{"compound": "YIrSi2", "space_group": "Immm", "method": "r2SCAN", "nearest neighbours (Si–Si) [Å]": 2.37, "nearest neighbours (Ir–Si) [Å]": 2.38, "nearest neighbours (Y–Si) [Å]": 2.88, "nearest neighbours (Y–Ir) [Å]": 3.10}
{"compound": "Sr2Zn3Ga5", "space_group": "Ibam", "method": "r2SCAN", "elastic constant (C11) [GPa]": 105, "elastic constant (C12) [GPa]": 45.2, "elastic constant (C13) [GPa]": 44.1, "elastic constant (C22) [GPa]": 99.6, "elastic constant (C23) [GPa]": 27.5, "elastic constant (C33) [GPa]": 99.6}
{"compound": "Pt6ScU", "space_group": "P4/mmm, tetragonal", "method": "r2SCAN", "sizes of spin moments (with spin-orbit coupling, U) [μB]": 1.31}
{"compound": "AuCuO2", "space_group": "P6_3/mmc, hexagonal", "method": "r2SCAN", "sizes of spin moments (with spin-orbit coupling, Cu) [μB]": 0.90, "sizes of spin moments (with spin-orbit coupling, O) [μB]": 0.36, "net spin moment (with spin-orbit coupling) [μB per formula unit]": 1.68}